| Compound | Space group | System | Method | Result |
|---|---|---|---|---|
| Ni2CuSi4 | R-3m | - | r2SCAN meta-GGA | shear modulus 67 GPa; Young's modulus 174 GPa |
| PdTiZr | Amm2, #38 | (100) slab | r2SCAN meta-GGA | surface energy 1.76 J/m² |
| SnBeCu2Te4 | I-4, #82 | - | AMSET without the carriers' screening of phonons (r2SCAN's bands fitted to HSE06's, with spin-orbit coupling) | mobility of holes at 600 K by AMSET 154 cm²/(V s); peak power factor with holes at 600 K by AMSET 38.0 μW/(cm K²); Seebeck coefficient with 10¹⁹ holes per cm³ at 600 K by AMSET 347 μV/K; peak figure of merit with holes at 600 K for an assumed lattice 1.14; mobility of holes at 600 K by AMSET along the second-best axis 148 cm²/(V s); rate at which polar phonons scatter holes in the pure crystal at 600 K 21.4 per ps |
| epsilon-TiO | - | - | r2SCAN meta-GGA | resistivity at 300 K of a square wire 8 nm wide in r2SCAN, with any correction for spin-orbit coupling 68.4 μΩ cm; Drude lifetime of the electrons at 300 K in r2SCAN, with any correction for spin-orbit coupling 53.1 fs; phonon-limited resistivity at 77 K by Ziman's formula in r2SCAN, with any correction for spin-orbit coupling 1.67 μΩ cm; plasma energy in r2SCAN, with any correction for spin-orbit coupling 1.93 eV; rise of the phonon-limited resistivity with temperature at 300 K in r2SCAN, with any correction for spin-orbit coupling 0.454 % per K; ratio of the highest to the lowest resistivity by direction in r2SCAN, with any correction for spin-orbit coupling 1.14 |
| WIn6O12 | R-3, #148 | - | HSE06 hybrid DFT | calculated least direct gap 3.72 eV |
| Pt2Y2O7 | Fd-3m, #227 | gap: HSE06, wavelength: 275, thickness: 500 | r2SCAN with independent particles and HSE06's gap | spread of the onset of absorption between polarisations 0.00 eV; absorption coefficient at 275 nm 7.02 per μm; limiting solar efficiency of a film 500 nm thick 0.4 %; electronic permittivity by independent particles 5.47; Abbe number 21.2 |
| ZnKSb | P6_3/mmc, #194 | - | HSE06 hybrid DFT | calculated band gap 1.42 eV |
| In2MgSc5 | P4/mmm, #123 | (112) slab | r2SCAN meta-GGA | surface energy 1.16 J/m² |
| ZnBa2Sb2 | Ibam, #72 | - | r2SCAN meta-GGA | electron-phonon coupling λ with 0.1 holes per atom in r2SCAN 0.16; logarithmic mean energy of the phonons that couple with 0.1 holes per atom in r2SCAN 9.3 meV; superconducting temperature by anisotropic theory with 0.1 holes per atom in r2SCAN 0.0 K; superconducting temperature with 0.1 holes per atom in r2SCAN 0.0 K |
| ZnNi9O10 | P-1 | - | r2SCAN+U | highest vibration at Γ, without the longitudinal shift 547 cm⁻¹; share of the strongest infrared line in the strength of all 29 %; strength of the strongest infrared line 3271 km/mol per formula unit; strength per volume of all the infrared lines 61.23 km/mol per Å³; frequency of the strongest infrared line 370 cm⁻¹ |
| CoSc2 | I4/mcm, #140 | - | r2SCAN meta-GGA | spin polarisation of the current, negative for the minority spin 0.00 %; lowest plasma frequency of any direction 1.55 eV; highest plasma frequency of any direction 2.65 eV; resistivity times mean free path 19.6 10⁻¹⁶ Ω m²; resistivity times mean free path, along the best axis 15.3 10⁻¹⁶ Ω m²; resistivity times mean free path, along the worst axis 45.8 10⁻¹⁶ Ω m² |
| Mn2Fe5 | P-1 | - | r2SCAN+DMFT at 600 K with a fixed double counting, paramagnetic, from the conductivity under 0.5 eV | plasma energy of the conductivity under 0.5 eV by DMFT 4.99 eV |